Computed values

We ran PBEsol+DMFT on Ta3Mo3CN3 [P4mm] and found that its max. long-lived d moment (PM state) is 0.138 Bohr magnetons and its max. d-shell μ_inst is 1.735 Bohr magnetons.